First-principles data

rev-vdW-DF2 run on MoF6 on Si-terminated tetragonal MoSi2(112) with 7.3 preadsorbed F atoms per nm², 1.24 nm² of surface per periodic cell (remark: the surface itself rearranges; the layer rearranges into a higher form than its reference, and a lower one may exist; may include a further rebuilding of the surface) finished: net atoms-in-molecules (AIM) charge of the adsorbate = -1.23 e, adsorption-induced work function change = 0.24 eV, highest unscaled harmonic adsorbate frequency ω_max = 706 cm-1
rev-vdW-DF2 run on HCO* on CH2CHCH2-precovered Rh(211), 2.8 CH2CHCH2 nm⁻², 1.07 nm² of surface per periodic cell (remark: an adsorbed state may be short-lived) finished: net atoms-in-molecules (AIM) charge of the adsorbate = -0.44 e, adsorption-induced work function change = 0.06 eV, highest unscaled harmonic adsorbate frequency ω_max = 2879 cm-1
rev-vdW-DF2 run on CH3CHOH adsorbed on Mo(110) precovered with 2.7 CH2CHCH2 per nm², 1.12 nm² cell finished: net atoms-in-molecules (AIM) charge of the adsorbate = -0.56 e, adsorption-induced work function change = -0.30 eV, highest unscaled harmonic adsorbate frequency ω_max = 3492 cm-1
r²SCAN+rVV10 run on β-phase Si3N4(10-10) with 4.5 NH2 and 4.5 NH per square nanometre and SiH2Cl2 adsorbed on it, coverage 0.76 × 10¹⁴ cm⁻², molecular state finished: net QTAIM charge of the adsorbate = -0.08 e, vacuum-level change caused by the adsorbate = 0.87 eV
rev-vdW-DF2 run on RuOF4 on Ru(0001) with 23.6 preadsorbed B atoms per nm², 1.02 nm² of surface per periodic cell (remark: it may split as it lands; the layer has a lower arrangement that the search missed; the search may have missed a lower arrangement of the layer) finished: net atoms-in-molecules (AIM) charge of the adsorbate = -2.61 e, adsorption-induced work function change = 0.44 eV, highest unscaled harmonic adsorbate frequency ω_max = 671 cm-1
rev-vdW-DF2 run on SiH3SiH2SiH2 adsorbed on the Si-terminated Mo3Si(110) surface pre-covered by 7.4 Br nm⁻², 1.35 nm² of surface per periodic cell finished: net atoms-in-molecules (AIM) charge of the adsorbate = 0.08 e, adsorption-induced work function change = -0.17 eV, highest unscaled harmonic adsorbate frequency ω_max = 2173 cm-1
rev-vdW-DF2 run on CH2C(C)CH2 on aluminum-terminated D0₂₃-structured ZrAl3(110) finished: net atoms-in-molecules (AIM) charge of the adsorbate = -2.74 e, ΔΦ upon adsorption (1 adsorbate per 1.47 nm²) = -0.03 eV, highest unscaled harmonic adsorbate frequency ω_max = 3023 cm-1
rev-vdW-DF2 run on atomic Cl adsorbed on Si-terminated MnP-type RhSi(011) (axes b < a < c) precovered with 15.2 F per nm², 1.58 nm² cell (remark: the surface itself rearranges; the layer rearranges into a lower form than its reference; an adsorbed state may be short-lived; the layer has a lower arrangement that the search missed; may include a further rebuilding of the surface; the layer is metastable) finished: net atoms-in-molecules (AIM) charge of the adsorbate = -0.38 e, adsorption-induced work function change = 0.03 eV, highest unscaled harmonic adsorbate frequency ω_max = 255 cm-1
rev-vdW-DF2 run on IrCl3* on C2H5-precovered Ir(111), 4.8 C2H5 nm⁻², 1.03 nm² of surface per periodic cell finished: net atoms-in-molecules (AIM) charge of the adsorbate = -0.62 e, adsorption-induced work function change = 0.54 eV, highest unscaled harmonic adsorbate frequency ω_max = 344 cm-1
rev-vdW-DF2 run on single W atom bound to the Si-terminated tetragonal WSi2(112) slab already carrying 14.5 O adatoms per nm², 1.24 nm² of surface per periodic cell (remark: the surface itself rearranges; the layer rearranges into a higher form than its reference, and a lower one may exist; an adsorbed state may be short-lived; the layer has a lower arrangement that the search missed; may include a further rebuilding of the surface) finished: net atoms-in-molecules (AIM) charge of the adsorbate = 0.69 e, adsorption-induced work function change = -0.18 eV, highest unscaled harmonic adsorbate frequency ω_max = 210 cm-1
rev-vdW-DF2 run on RuCl2(CO)3 adsorbed on Al-terminated RuAl(100) precovered with 13.0 H per nm², 1.07 nm² cell (remark: the layer rearranges into a higher form than its reference, and a lower one may exist; it may split as it lands) finished: net atoms-in-molecules (AIM) charge of the adsorbate = -1.74 e, adsorption-induced work function change = -0.45 eV, highest unscaled harmonic adsorbate frequency ω_max = 2055 cm-1
rev-vdW-DF2 run on NiCl2 adsorbed on Ni/Si-terminated NiSi(111) precovered with 5.2 I per nm², 1.16 nm² cell (remark: the layer rearranges into a higher form than its reference, and a lower one may exist; it may split as it lands) finished: net atoms-in-molecules (AIM) charge of the adsorbate = -1.14 e, adsorption-induced work function change = -0.05 eV, highest unscaled harmonic adsorbate frequency ω_max = 293 cm-1